Simulation summary

Si: the Si(001) surface with 1 B, 1 C, 1 Si and 1 H added, structure c951d0; PBEsol; E − E_initial: -2.20 eV